Computed values

Crystal	Space group	Method	Hole mass (harmonic mean over directions) [m_e]
monoclinic indium(III) sulfide	Cc, No. 9	r2SCAN	0.810